First-principles data

Task: estimate the DFT-PBE result for orthorhombic CsI (space group Amm2, orthorhombic).
Answer: formation energy from the elements -1.4 eV/atom
As measured, CsI (Pm-3m) has a formation enthalpy of -337 kJ/mol (298 K).

Q: What does DFT-PBE give for YH (space group P4/mmm)?
A: The net magnetization is 0.1 μB per atom.